| compound | case | method | remark | E_th (thermochemical, 0 K) [eV] |
|---|---|---|---|---|
| reaction WF4(OH)(g) + e⁻ → WF4⁺(g) + OH(g) + 2e⁻ | - | CCSD(T)//ωB97X-D3(BJ) | not checked against measurements | 13.00 |
| the gas-phase ion-pair formation e⁻ + Hf(vinyl)4 → Hf(vinyl)3⁺ + C2H3⁻ + e⁻ | - | CCSD(T)//ωB97X-D3(BJ) | not checked against measurements | 8.73 |
| gas-phase dissociative electron attachment e⁻ + AsMe2(NHtBu) → AsMe2 + NHtBu⁻ | - | ωB97M-V//ωB97X-D3(BJ) | not checked against measurements | 1.98 |
| the gas-phase dissociative ionization e⁻ + SbCl3(SMe2) → SbCl2(SMe2)⁺ + Cl + 2 e⁻ | - | PBE0-D3(BJ)//ωB97X-D3(BJ) | not checked against measurements | 9.70 |
| H-atom loss on electron ionization of gaseous PH2(NiPr2) (products: PH(NiPr2)⁺ + H + 2 e⁻) | - | r2SCAN-D4//ωB97X-D3(BJ) | not checked against measurements | 9.36 |
| fragmentation of gaseous Te(CF3)2 into Te(CF3) and CF3⁻ upon electron capture | - | CCSD(T)//ωB97X-D3(BJ) | not checked against measurements | 0.38 |
| gas-phase dissociative ionization e⁻ + Hf(NMe2)3(OSiH3) → Hf(NMe2)2(OSiH3) + NMe2⁺ (rearranged) + 2 e⁻ | - | B2GP-PLYP-D3(BJ)//ωB97X-D3(BJ) | not checked against measurements | 9.92 |
| gas-phase DEA channel NbF5(thf) + e⁻ → F⁻ + NbF4(thf) | thf: tetrahydrofuran | B2GP-PLYP-D3(BJ)//ωB97X-D3(BJ) | not checked against measurements | 2.10 |